First-principles data

- potassium hexanitroruthenate(II) (K4Ru(NO2)6) (R-3, #148), electrons as charge carriers: HSE06+SOC (remark: The electrons are so heavy that they may hop rather than move in bands, which the calculation assumes) absolute Seebeck coefficient S(T = 600 K) at doping level N = 1e+18 cm⁻³ -811 μV/K, absolute Seebeck coefficient S(T = 600 K) at doping level N = 1e+19 cm⁻³ -613 μV/K, absolute Seebeck coefficient S(T = 600 K) at doping level N = 1e+20 cm⁻³ -414 μV/K, absolute Seebeck coefficient S(T = 600 K) at doping level N = 1e+21 cm⁻³ -216 μV/K
- C10H26IKN2O6 (P-1, #2), hole-type charge carriers: HSE06+SOC (remark: The holes are so heavy that they may hop rather than move in bands, which the calculation assumes) absolute Seebeck coefficient S(T = 600 K) at doping level N = 1e+18 cm⁻³ 770 μV/K, absolute Seebeck coefficient S(T = 600 K) at doping level N = 1e+19 cm⁻³ 572 μV/K, absolute Seebeck coefficient S(T = 600 K) at doping level N = 1e+20 cm⁻³ 373 μV/K, absolute Seebeck coefficient S(T = 600 K) at doping level N = 1e+21 cm⁻³ 171 μV/K
- C8H6Br2HgN4 (P2_1/c, #14), electrons as charge carriers: HSE06+SOC absolute Seebeck coefficient S(T = 600 K) at doping level N = 1e+18 cm⁻³ -707 μV/K, absolute Seebeck coefficient S(T = 600 K) at doping level N = 1e+19 cm⁻³ -508 μV/K, absolute Seebeck coefficient S(T = 600 K) at doping level N = 1e+20 cm⁻³ -309 μV/K, absolute Seebeck coefficient S(T = 600 K) at doping level N = 1e+21 cm⁻³ -104 μV/K
- AgCdGaTe3 (Cm), electrons: r2SCAN+SOC (remark: The undoped crystal's own electrons and holes change the coefficient by 10 μV/K or more up to 10¹⁸ per cm³ at 600 K and up to 10¹⁹ at 900 K, and the second set's often at heavier doping and lower temperature too. Those values hang on the gap, and on giving electrons and holes the same relaxation time. r2SCAN usually makes a gap too narrow. HSE06 gives these bands a gap of 0.61 eV) absolute Seebeck coefficient S(T = 600 K) at doping level N = 1e+18 cm⁻³ -198 μV/K, absolute Seebeck coefficient S(T = 600 K) at doping level N = 1e+19 cm⁻³ -174 μV/K, absolute Seebeck coefficient S(T = 600 K) at doping level N = 1e+20 cm⁻³ -123 μV/K
- Cu2HgSnS4 (Pmn21), holes: r2SCAN+SOC (remark: The undoped crystal's own electrons and holes change the coefficient by 10 μV/K or more up to 10¹⁹ per cm³ at 300 K, up to 10²⁰ at 600 K and up to 10²⁰ at 900 K, and the second set's often at heavier doping and lower temperature too. Those values, of which some even have their sign reversed, hang on the gap, and on giving electrons and holes the same relaxation time. r2SCAN usually makes a gap too narrow. HSE06 gives these bands a gap of 0.74 eV) absolute Seebeck coefficient S(T = 600 K) at doping level N = 1e+18 cm⁻³ -74 μV/K, absolute Seebeck coefficient S(T = 600 K) at doping level N = 1e+19 cm⁻³ -24 μV/K, absolute Seebeck coefficient S(T = 600 K) at doping level N = 1e+20 cm⁻³ 226 μV/K, absolute Seebeck coefficient S(T = 600 K) at doping level N = 1e+21 cm⁻³ 124 μV/K
- Y3AlC (Pm-3m), holes: HSE06+SOC absolute Seebeck coefficient S(T = 600 K) at doping level N = 1e+18 cm⁻³ -30 μV/K, absolute Seebeck coefficient S(T = 600 K) at doping level N = 1e+19 cm⁻³ -28 μV/K, absolute Seebeck coefficient S(T = 600 K) at doping level N = 1e+20 cm⁻³ -7 μV/K, absolute Seebeck coefficient S(T = 600 K) at doping level N = 1e+21 cm⁻³ 73 μV/K
- BaGa2Se2S2 (Cccm), holes: r2SCAN+SOC absolute Seebeck coefficient S(T = 600 K) at doping level N = 1e+18 cm⁻³ 619 μV/K, absolute Seebeck coefficient S(T = 600 K) at doping level N = 1e+19 cm⁻³ 422 μV/K, absolute Seebeck coefficient S(T = 600 K) at doping level N = 1e+20 cm⁻³ 230 μV/K, absolute Seebeck coefficient S(T = 600 K) at doping level N = 1e+21 cm⁻³ 75 μV/K
- PrRhGe3 (I4mm, #107), hole-type charge carriers: HSE06 absolute Seebeck coefficient S(T = 600 K) at doping level N = 1e+18 cm⁻³ 0 μV/K, absolute Seebeck coefficient S(T = 600 K) at doping level N = 1e+19 cm⁻³ 0 μV/K, absolute Seebeck coefficient S(T = 600 K) at doping level N = 1e+20 cm⁻³ 0 μV/K, absolute Seebeck coefficient S(T = 600 K) at doping level N = 1e+21 cm⁻³ 1 μV/K
- BaTl2 (P6_3/mmc, #194), electrons as charge carriers: r2SCAN+SOC (remark: The undoped crystal's own electrons and holes change the coefficient by 10 μV/K or more up to 10²⁰ per cm³ at 300 K, up to 10²¹ at 600 K and up to 10²¹ at 900 K, and the second set's often at heavier doping and lower temperature too. Those values hang on the overlap, and on giving electrons and holes the same relaxation time. r2SCAN can close a real gap. HSE06 gives these bands no gap) absolute Seebeck coefficient S(T = 600 K) at doping level N = 1e+18 cm⁻³ -27 μV/K, absolute Seebeck coefficient S(T = 600 K) at doping level N = 1e+19 cm⁻³ -29 μV/K, absolute Seebeck coefficient S(T = 600 K) at doping level N = 1e+20 cm⁻³ -44 μV/K, absolute Seebeck coefficient S(T = 600 K) at doping level N = 1e+21 cm⁻³ -75 μV/K
- chalcopyrite copper gallium selenide, hole-type charge carriers: r2SCAN+SOC (remark: The undoped crystal's own electrons and holes change the coefficient by 10 μV/K or more up to 10¹⁸ per cm³ at 600 K and up to 10¹⁹ at 900 K, and the second set's often at heavier doping and lower temperature too. Those values, of which some even have their sign reversed, hang on the gap, and on giving electrons and holes the same relaxation time. r2SCAN usually makes a gap too narrow. HSE06 gives these bands a gap of 1.30 eV) absolute Seebeck coefficient S(T = 600 K) at doping level N = 1e+18 cm⁻³ 591 μV/K, absolute Seebeck coefficient S(T = 600 K) at doping level N = 1e+19 cm⁻³ 436 μV/K, absolute Seebeck coefficient S(T = 600 K) at doping level N = 1e+20 cm⁻³ 257 μV/K, absolute Seebeck coefficient S(T = 600 K) at doping level N = 1e+21 cm⁻³ 120 μV/K
- terbium orthotantalate (TbTaO4) (P2/c, #13), hole-type charge carriers: HSE06 absolute Seebeck coefficient S(T = 600 K) at doping level N = 1e+18 cm⁻³ 715 μV/K, absolute Seebeck coefficient S(T = 600 K) at doping level N = 1e+19 cm⁻³ 517 μV/K, absolute Seebeck coefficient S(T = 600 K) at doping level N = 1e+20 cm⁻³ 324 μV/K, absolute Seebeck coefficient S(T = 600 K) at doping level N = 1e+21 cm⁻³ 161 μV/K
- ilmenite-type MgGeO3 (R-3), holes: HSE06+SOC absolute Seebeck coefficient S(T = 600 K) at doping level N = 1e+18 cm⁻³ 847 μV/K, absolute Seebeck coefficient S(T = 600 K) at doping level N = 1e+19 cm⁻³ 649 μV/K, absolute Seebeck coefficient S(T = 600 K) at doping level N = 1e+20 cm⁻³ 451 μV/K, absolute Seebeck coefficient S(T = 600 K) at doping level N = 1e+21 cm⁻³ 257 μV/K